Computed values

r2SCAN+rVV10 run on CoLaSi in #129 finished: quadrupole coupling size (Co) = 54.0 MHz, highest NQR line (Co) = 11.1 MHz, field gradient Vzz (Si) = 0.85 ×10²¹ V/m², field gradient's asymmetry (Si) = 0.47
DFT (r2SCAN) run on Al₂Cu₄HfSr in #187 finished: quadrupole coupling size (Hf) = 820 MHz, highest NQR line (Hf) = 176 MHz, field gradient Vzz (Al) = 3.77 ×10²¹ V/m², field gradient's asymmetry (Al) = 0.00, quadrupole coupling size (Al) = 13.4 MHz, highest NQR line (Al) = 4.01 MHz
DFT (r2SCAN) run on LiCaP3O9 in P-1 finished: quadrupole coupling size (Ca) = 3.20 MHz, highest NQR line (Ca) = 0.676 MHz
r2SCAN+U run on VMnBiO₅ in #2 finished: quadrupole coupling size (V) = 1.84 MHz, highest NQR line (V) = 0.383 MHz
DFT (r2SCAN) run on FePdPtZn in I-4m2 finished: quadrupole coupling size (Zn) = 3.77 MHz, highest NQR line (Zn) = 1.13 MHz
DFT (r2SCAN) run on Ni₁₄MoTi in #123 finished: quadrupole coupling size (Mo) = 0.694 MHz, highest NQR line (Mo) = 0.208 MHz
DFT (r2SCAN) run on NaNS₂O₄F₂ in #14 finished: quadrupole coupling size (N) = 4.54 MHz, highest NQR line (N) = 4.11 MHz
DFT (r2SCAN) run on RhCoMn₂Ti₂Si₂ in #115 finished: quadrupole coupling size (Co) = 5.86 MHz, highest NQR line (Co) = 1.26 MHz, field gradient Vzz (Rh) = 1.07 ×10²¹ V/m², field gradient's asymmetry (Rh) = 0.00, field gradient Vzz (Si) = 0.29 ×10²¹ V/m², field gradient's asymmetry (Si) = 0.93
r2SCAN+rVV10 run on LiK₂GeBr₅ in #36 finished: quadrupole coupling size (Ge) = 21.6 MHz, highest NQR line (Ge) = 3.57 MHz
DFT (r2SCAN) run on ZnAuTi₂ in #47 finished: quadrupole coupling size (Zn) = 14.2 MHz, highest NQR line (Zn) = 4.24 MHz
r2SCAN+U run on LiLa2CrO6 in P-1 finished: quadrupole coupling size (Cr) = 32.0 MHz, highest NQR line (Cr) = 16.3 MHz
r2SCAN+rVV10 run on Al₂LaBa₂Sb₄ in #12 finished: quadrupole coupling size (La) = 35.6 MHz, highest NQR line (La) = 7.57 MHz, field gradient Vzz (Al) = -1.56 ×10²¹ V/m², field gradient's asymmetry (Al) = 0.19, quadrupole coupling size (Al) = 5.52 MHz, highest NQR line (Al) = 1.65 MHz